First-principles data

amorphous InGaZnO4 (a-InGaZnO4), Zn atom (bonded to 3 O; to 5 O without the defect; 1.78 Å from the defect) at an O vacancy (charge 0; the missing O was bonded to 1 Ga and 2 Zn; nearest metals Zn at 1.6 Å, Ga at 1.7 Å, Zn at 1.8 Å, Zn at 2.7 Å and Zn at 3.3 Å)
functional: LAK on r2SCAN geometries
remark: such values missed their lab check; a learned potential made the glass
quadrupole coupling C_Q of ⁶⁷Zn: -22.6 MHz